At the HSE06, on r2SCAN's cells level, trigonal MgZnScAlS₅ (space group P3m1, no. 156) shows a HSE06 gap's change for 1% of stretch in the plane of 202 meV.
According to HSE06, on optB86b-vdW's cells, tetragonal actinium indium selenide AcInSe₂ (space group I4₁/amd, no. 141) has a HSE06 gap's change for 1% of stretch in the plane of 101 meV.